DFT results

Formula & System & Theory & Remark & Result \\
\hline
a-InGaZnO (In:Ga:Zn = 10:1:1) & O atom (neighbours Ga at 1.80 Å (which has 4 O), In at 2.07 Å (6 O), In at 2.10 Å (6 O)), undefected host, quenched structure no. 6, broadening width 1 eV, energies corrected to reproduce the experimental peak in ZnO & r2SCAN with a full core hole & not checked against measurements; a learned potential made the glass & peak cross-section of the O K-edge absorption (1st of 4 peaks) 1.28 Mb; peak cross-section of the O K-edge absorption (2nd of 4 peaks) 0.85 Mb; peak cross-section of the O K-edge absorption (3rd of 4 peaks) 0.67 Mb; peak cross-section of the O K-edge absorption (4th of 4 peaks) 0.34 Mb \\
water attack on cluster-modeled ZrO$_{2}$ (Zr(OH)$_{3}$-OZr(OH)$_{3}$) with Zr-O bond rupture in aqueous solution & +4 explicit H2O, pure H2O, hydrolysis & ωB97M-V/C-PCM//B3LYP-D4 & this method missed its lab check; the change with temperature is unreliable; the metal has fewer neighbors than in many solids, so may react far more easily than its film; the metal may hold too few waters; ωB97M-V's barriers on metals are below measured ones; forms with a further bridge, which can be much lower, were left out & log10 of the Eyring rate per bond in s⁻¹ (80 °C, in pure water) 4.0; log10 of the Eyring rate per bond in s⁻¹ (160 °C, in pure water) 5.6 \\